Computed values

| compound | case | theory | remark | lowest one-hop vacancy diffusion barrier, q = +2 [eV] |
|---|---|---|---|---|
| an O vacancy in amorphous InGaZnO4 of low density (5.24 g/cm³) | mean over sites | hybrid DFT (HSE06) | a learned potential made the glass; not checked against measurements | 0.71 |